DFT results

HSE06 on r²SCAN geometries predicts that an O atom (bonded to 3 In; 2.20 Å from the defect) at an O vacancy (charge +2; the missing O was bonded to 3 In and 1 Ga; nearest metals In at 2.2 Å, Ga at 2.2 Å, In at 2.3 Å, In at 2.5 Å and In at 3.3 Å) in amorphous In-Ga oxide (In:Ga = 3:1) (remark: such values missed their lab check; a learned potential made the glass; the structure isn't a minimum in HSE06) has a quadrupole coupling C_Q of ¹⁷O of 3.68 MHz. HSE06 on r²SCAN geometries gives an O atom (bonded to 2 Ga and 1 Zn; 2.69 Å from the defect) at an O vacancy (charge +2; the missing O was bonded to 1 In, 1 Ga and 1 Zn; nearest metals Ga at 2.4 Å, Zn at 2.6 Å, In at 2.6 Å, Ga at 2.8 Å and Ga at 2.9 Å) in amorphous In-Ga-Zn oxide (In:Ga:Zn = 1:4:1) (remark: such values missed their lab check; a learned potential made the glass) a quadrupole coupling C_Q of ¹⁷O of 5.52 MHz. LAK on r²SCAN geometries gives an O atom (bonded to 1 In and 2 Ga; to 2 In and 2 Ga without the defect; 3.32 Å from the defect) at interstitial H (charge -1; as a hydroxyl; nearest metals In at 2.4 Å, Ga at 2.4 Å, Ga at 2.5 Å, Ga at 2.8 Å and Ga at 3.1 Å) in a-In-Ga-O (cation ratio In:Ga = 1:1) (remark: such values missed their lab check; a learned potential made the glass; it may ionize in a larger cell; metals trap two of the electrons, and in HSE06 such forms are almost never as stable as charge +1) a quadrupole coupling C_Q of ¹⁷O of 3.90 MHz. HSE06 on r²SCAN geometries predicts that an O atom (bonded to 2 Ga; to 2 Ga and 1 Zn without the defect; 3.49 Å from the defect) at interstitial H (charge -1; as H on metal; nearest metals Ga at 1.7 Å, Zn at 1.7 Å, Ga at 2.5 Å, In at 3.5 Å and In at 3.6 Å) in a-In–Ga–Zn–O with cation ratio In:Ga:Zn = 2:3:1 (remark: such values missed their lab check; a learned potential made the glass; usually not the lowest form at this charge; includes a lasting rearrangement of the glass) has a quadrupole coupling C_Q of ¹⁷O of -6.47 MHz. LAK on r²SCAN geometries gives an O atom (bonded to 3 Ga; 2.77 Å from the defect) (the lower in coupling of 2 such) at an O vacancy with one H 2.9 Å away (charge -1; as H on metal; the missing O was bonded to 4 Ga; the metals nearest to the vacant site are Ga at 1.4 Å, Ga at 1.5 Å, Ga at 2.4 Å, Ga at 3.5 Å and Ga at 3.8 Å) in a-In-Ga-O (cation ratio In:Ga = 1:5) (remark: such values missed their lab check; a learned potential made the glass; metals trap two of the electrons, and in HSE06 such forms are almost never as stable as charge +1) a quadrupole coupling C_Q of ¹⁷O of 4.38 MHz. LAK on r²SCAN geometries gives an O atom (bonded to 1 In and 2 Ga at 1.85 to 2.14 Å) in a-In-Ga-O (cation ratio In:Ga = 1:2) (quenched structure 3, no defects) (remark: such values missed their lab check; a learned potential made the glass) a quadrupole coupling C_Q of ¹⁷O of 3.99 MHz. LAK on r²SCAN geometries predicts that an O atom (bonded to 2 In and 2 Zn; 3.58 Å from the defect) at an O vacancy (charge 0; the missing O was bonded to 1 In and 3 Zn; nearest metals In at 1.4 Å, Zn at 1.9 Å, Zn at 2.0 Å, Zn at 2.2 Å and Zn at 3.2 Å) in a-In–Ga–Zn–O with cation ratio In:Ga:Zn = 2:1:3 (remark: such values missed their lab check; a learned potential made the glass) has a quadrupole coupling C_Q of ¹⁷O of -2.84 MHz. LAK on r²SCAN geometries gives an O atom (bonded to 2 In and 2 Ga; 3.00 Å from the defect) at interstitial H (charge -1; as H on metal; nearest metals In at 1.8 Å, Ga at 2.5 Å, Ga at 2.8 Å, Ga at 2.9 Å and Ga at 3.0 Å) in a-In-Ga-O (cation ratio In:Ga = 2:1) (remark: such values missed their lab check; a learned potential made the glass; usually not the lowest form at this charge; includes a lasting rearrangement of the glass) a quadrupole coupling C_Q of ¹⁷O of -2.28 MHz. LAK on r²SCAN geometries gives an O atom (bonded to 2 Ga and 1 Zn; 3.13 Å from the defect) at an O vacancy (charge +2; the missing O was bonded to 2 Ga and 2 Zn; nearest metals Ga at 2.1 Å, Zn at 2.2 Å, Ga at 2.4 Å, Ga at 3.5 Å and Zn at 3.5 Å) in amorphous Ga-Zn oxide (Ga:Zn = 2:1) (remark: such values missed their lab check; a learned potential made the glass; includes a lasting rearrangement of the glass) a quadrupole coupling C_Q of ¹⁷O of 5.48 MHz. HSE06 on r²SCAN geometries gives an O atom (neighbours Zn at 1.95 Å (which has 4 O), Zn at 1.97 Å (4 O), Zn at 1.97 Å (4 O), Zn at 2.05 Å (6 O); 3.33 Å from the defect) at interstitial H (charge -1; as H on metal; nearest metals Zn at 1.6 Å, Zn at 1.9 Å, In at 2.2 Å, Zn at 3.0 Å and Zn at 3.1 Å) in a-In-Zn-O (cation ratio In:Zn = 1:3) (remark: such values missed their lab check; a learned potential made the glass; usually not the lowest form at this charge) a quadrupole coupling C_Q of ¹⁷O of -3.16 MHz and a field-gradient asymmetry η of 0.88. r2SCAN meta-GGA predicts that an O atom (bonded to 1 In, 1 Ga and 2 Zn; 3.98 Å from the defect) at an O vacancy with one H 2.3 Å away (charge -1; as H on metal; the missing O was bonded to 3 In and 1 Ga; the metals nearest to the vacant site are In at 1.9 Å, In at 1.9 Å, Ga at 2.1 Å, In at 2.6 Å and Ga at 3.6 Å) in amorphous InGaZnO₄ (remark: such values missed their lab check; a learned potential made the glass; it may ionize in a larger cell; metals trap two of the electrons, and in HSE06 such forms are almost never as stable as charge +1) has a quadrupole coupling C_Q of ¹⁷O of 2.22 MHz and a field-gradient asymmetry η of 0.60. HSE06 on r²SCAN geometries predicts that an O atom (neighbours Zn at 1.92 Å (which has 5 O), Zn at 1.94 Å (4 O), In at 2.15 Å (4 O); 3.05 Å from the defect) at an O vacancy holding one H (charge +1; as H on metal; the missing O was bonded to 3 In; nearest metals In at 1.7 Å, In at 2.0 Å, In at 3.3 Å, Zn at 3.5 Å and In at 3.6 Å) in a-In-Zn-O (cation ratio In:Zn = 2:1) (remark: such values missed their lab check; a learned potential made the glass; includes a lasting rearrangement of the glass) has a quadrupole coupling C_Q of ¹⁷O of 3.74 MHz and a field-gradient asymmetry η of 0.22.